CaSc4Al5 (P4/mmm) | r²SCAN | absorption cross section per unit volume of a small sphere in water from 400 to 700 nm 14 μm²/μm³ | absorption cross section per unit volume of a small sphere in water from 700 to 1350 nm 3.5 μm²/μm³
Co₂GeLa (P6₃/mmc) | r²SCAN | absorption cross section per unit volume of a small sphere in water from 400 to 700 nm 21 μm²/μm³ | absorption cross section per unit volume of a small sphere in water from 700 to 1350 nm 6.6 μm²/μm³
LaMg9Ni3 (C2/m) | r²SCAN | absorption cross section per unit volume of a small sphere in water from 400 to 700 nm 17 μm²/μm³ | absorption cross section per unit volume of a small sphere in water from 700 to 1350 nm 5.1 μm²/μm³
Sb₂Zr (I4/mcm) | r²SCAN | absorption cross section per unit volume of a small sphere in water from 400 to 700 nm 9.1 μm²/μm³ | absorption cross section per unit volume of a small sphere in water from 700 to 1350 nm 2.4 μm²/μm³
Ba₃Pt₂Sn₄ (C2/m) | r²SCAN | absorption cross section per unit volume of a small sphere in water from 400 to 700 nm 18 μm²/μm³ | absorption cross section per unit volume of a small sphere in water from 700 to 1350 nm 7.2 μm²/μm³
Pd₂Te₄Zr (Cmcm) | r²SCAN | absorption cross section per unit volume of a small sphere in water from 400 to 700 nm 18 μm²/μm³ | absorption cross section per unit volume of a small sphere in water from 700 to 1350 nm 4.0 μm²/μm³
Nb₄Tc₅Ti (P4/mmm) | r²SCAN | absorption cross section per unit volume of a small sphere in water from 400 to 700 nm 7.6 μm²/μm³ | absorption cross section per unit volume of a small sphere in water from 700 to 1350 nm 2.9 μm²/μm³
YPdP (Pnma) | r²SCAN | absorption cross section per unit volume of a small sphere in water from 400 to 700 nm 10 μm²/μm³ | absorption cross section per unit volume of a small sphere in water from 700 to 1350 nm 2.8 μm²/μm³
BaAg2Bi2O6 (C2/m) | r²SCAN | absorption cross section per unit volume of a small sphere in water from 400 to 700 nm 5.9 μm²/μm³ | absorption cross section per unit volume of a small sphere in water from 700 to 1350 nm 10 μm²/μm³
CuFe₂Ni₅ (I4/mmm) | r²SCAN | absorption cross section per unit volume of a small sphere in water from 400 to 700 nm 12 μm²/μm³ | absorption cross section per unit volume of a small sphere in water from 700 to 1350 nm 4.2 μm²/μm³
Ga₆Mg₁₂Sn (R-3) | r²SCAN | absorption cross section per unit volume of a small sphere in water from 400 to 700 nm 5.9 μm²/μm³ | absorption cross section per unit volume of a small sphere in water from 700 to 1350 nm 1.7 μm²/μm³
Mg₆Si₂Sr (P4/mmm) | r²SCAN | absorption cross section per unit volume of a small sphere in water from 400 to 700 nm 13 μm²/μm³ | absorption cross section per unit volume of a small sphere in water from 700 to 1350 nm 4.9 μm²/μm³
Rh2PtIn (I4/mmm) | r²SCAN | absorption cross section per unit volume of a small sphere in water from 400 to 700 nm 13 μm²/μm³ | absorption cross section per unit volume of a small sphere in water from 700 to 1350 nm 3.5 μm²/μm³
In₃Zr₄ (P6/mmm) | r²SCAN | absorption cross section per unit volume of a small sphere in water from 400 to 700 nm 16 μm²/μm³ | absorption cross section per unit volume of a small sphere in water from 700 to 1350 nm 5.4 μm²/μm³
LaOSbSe₂ (P4/nmm) | r2SCAN+rVV10 | absorption cross section per unit volume of a small sphere in water from 400 to 700 nm 23 μm²/μm³ | absorption cross section per unit volume of a small sphere in water from 700 to 1350 nm 3.6 μm²/μm³
Au₃In₄La₂Zn (P-4m2) | r²SCAN | absorption cross section per unit volume of a small sphere in water from 400 to 700 nm 18 μm²/μm³ | absorption cross section per unit volume of a small sphere in water from 700 to 1350 nm 6.5 μm²/μm³